PbGe5Si10 in P1, No. 1 by GGA-PBEsol -> E_f 0.09 eV/atom
Co3Fe2Mn in Cmmm, No. 65 by GGA-PBEsol (remark: doubtful: it includes the strain energy of another functional's geometry) -> E_f 0.00 eV/atom